W2SiB2 (P4/mbm) / r2SCAN meta-GGA / formation energy from the elements: -0.15 eV atom⁻¹
HgBaS2 (Pmc21, no. 26) / r2SCAN+rVV10 / formation energy from the elements: -1.41 eV atom⁻¹
MgBe2As2 (P-3m1) / r2SCAN+rVV10 / formation energy from the elements: -0.45 eV atom⁻¹
AlCoRh2 (Fm-3m, no. 225) / r2SCAN meta-GGA / formation energy from the elements: -0.54 eV atom⁻¹
TbScS3 (Pnma) / r2SCAN meta-GGA / formation energy from the elements: -2.31 eV atom⁻¹
scheelite-type ZnCaF4 / r2SCAN meta-GGA / formation energy from the elements: -3.40 eV atom⁻¹
AlTlSiO4 (Pnma, no. 62) / r2SCAN meta-GGA / formation energy from the elements: -2.71 eV atom⁻¹
CuSn2Te3 (R3m), no spin / r2SCAN+rVV10 / formation energy from the elements: -0.19 eV atom⁻¹
MoTi4Se4 (I4/m, no. 87) / r2SCAN meta-GGA / formation energy from the elements: -1.12 eV atom⁻¹
Ra4OF6 (P42/nmc, no. 137) / r2SCAN meta-GGA / formation energy from the elements: -3.76 eV atom⁻¹
CaHgSn (P63mc) / r2SCAN+rVV10 / formation energy from the elements: -0.63 eV atom⁻¹
Th5Cu6 (Cmmm) / r2SCAN meta-GGA / formation energy from the elements: -0.14 eV atom⁻¹
Ga2MgS4 (C2/c, no. 15) / r2SCAN meta-GGA / formation energy from the elements: -1.08 eV atom⁻¹
Cu2CdSn3S8 (R-3m) / r2SCAN meta-GGA / formation energy from the elements: -0.53 eV atom⁻¹
PbCs2O2 (P-1, no. 2) / r2SCANh / formation energy from the elements: -1.35 eV atom⁻¹
MoTiN2 (P-6m2, no. 187) / HSE06 hybrid DFT / formation energy from the elements: -0.96 eV atom⁻¹
La2Pd2O7 (Fd-3m) / r2SCAN+rVV10 / formation energy from the elements: -2.07 eV atom⁻¹
Cu2Ni5Sb (I4/mmm, no. 139) / r2SCAN+rVV10 / formation energy from the elements: -0.03 eV atom⁻¹
Pr6N5 (C2/m, no. 12) / r2SCAN meta-GGA / formation energy from the elements: -1.39 eV atom⁻¹
CoCaB (P4/nmm, no. 129) / r2SCAN+rVV10 / formation energy from the elements: -0.30 eV atom⁻¹
L12 Ti3Al (Pm-3m) / r2SCAN meta-GGA / formation energy from the elements: -0.27 eV atom⁻¹ [experiment: Ti3Al (P63/mmc): formation enthalpy = -100.4 kJ/mol (300 K)]
LiBS2 (I-42d, no. 122) / r2SCAN meta-GGA / formation energy from the elements: -0.92 eV atom⁻¹
Cu3Zr3Te8 (R-3m) / r2SCAN meta-GGA / formation energy from the elements: -0.64 eV atom⁻¹
NbMnCl6 (R-3, no. 148) / r2SCAN+U / formation energy from the elements: -1.50 eV atom⁻¹